Simulation summary

## H_i in a-InGaZnO4 (quench rate 3 K/ps)
DFT-r2SCAN results
remark: a learned potential made the glass; not checked against measurements; the RPA puts such levels lower in energy
standard deviation across samples of the (+1/-1) charge transition level, using the most stable site for each charge state (hydride only for charge -1): 0.10 eV

## dehydrated a-SiO2 surface carrying free OH groups (1.4 per nm²) alongside strained, exposed Si atoms, Cl atom (bonded to Al, and to Si of the surface) of intact adsorbed AlMe2Cl, coverage 0.69 per nm²
r2SCAN on r2SCAN+rVV10 geometries results
remark: one small patch, and a learned potential made the glass; the surface is metastable, as it has a lower form; at best metastable, as a reacted form is lower
ground-state partial charge on Cl from Bader analysis: -0.78 e
Bader charge of Cl with the core hole (hole charge included): -0.02 e
Bader electrons gained by the adsorbate upon core-hole creation (overestimates the charge transfer): 0.17